When cubic Ba3SrZr2Re2O12 in Pn-3m, cubic is calculated with DFT-r2SCAN, the incompressibility is 179 GPa. When FeCoAl2 in P2/m is calculated with DFT-r2SCAN, the atomic volume is 11.9 Å³ per atom. We ran the learned potential PET-MAD, at its own relaxed structure and not DFT's on orthorhombic Mg3In2O6 in Cmc2_1, orthorhombic and found that its volume V after geometry optimisation with a machine-learned force field is 10.64 Å³ per atom, its E_f (MLIP energies, MLIP-relaxed geometries) is -2.402 eV atom⁻¹ and its energy relative to competing phases from a machine-learning potential at its own optimized geometries is 70 meV atom⁻¹. When monoclinic Cu2Ti2O5 in C2/m, monoclinic is calculated with DFT-r2SCAN, the ΔE_f is -2.31 eV atom⁻¹. When trigonal Nb6Mn6Ge3SiBAs in P3, trigonal is calculated with DFT-r2SCAN, the magnetization M is 0.00 μ_B/atom. We ran r²SCAN+rVV10 on BiHg3SeS3Br in P63mc and found that its atomic volume is 26.5 Å³ per atom. We ran DFT-PBEsol on triclinic Mg3MoN4 in P-1, triclinic and found that its ΔE_f is -0.82 eV atom⁻¹. We ran DFT-r2SCAN on cubic Fr3OI in Pm-3m, cubic and found that its ρ is 6.20 g/cm3 and its signed distance to the hull of all other phases (positive above) is 96 meV atom⁻¹. When AlO(NO3) in Pnma is calculated with derived from DFT (r²SCAN), the starting DFT (r2SCAN) gap for G0W0 is 3.53 eV. We ran r²SCAN+rVV10 on hexagonal V2MoS6 in P6_3/mmc, hexagonal and found that its atomic volume is 17.7 Å³ per atom. We ran DFT-r2SCAN on orthorhombic BaV3NS4 in Pmmn, orthorhombic and found that its atomic volume is 18.8 Å³ per atom. When monoclinic SrMnO2(SO4) in P2_1/c, monoclinic is calculated with r²SCAN+U, the site magnetic moment (max.) is 2.53 μB, the volume magnetization μ_0M is 0.00 T and the lowest energy among non-FM spin configurations, referenced to FM is -5 meV per magnetic atom. We ran DFT-r2SCAN on orthorhombic Cr4Si3 in Pbcm, orthorhombic and found that its calculated VBM–CBM gap is 0.00 eV. When CuAl3Te5 in P1 is calculated with DFT-r2SCAN, the incompressibility is 36 GPa. When triclinic CuSiO in P1, triclinic is calculated with DFT-r2SCAN, the magnetization M is 0.00 μ_B/atom. When rhombohedral Li16Ba3Te11 in R-3m, rhombohedral is calculated with r²SCAN+rVV10, the magnetization M is 0.00 μ_B/atom.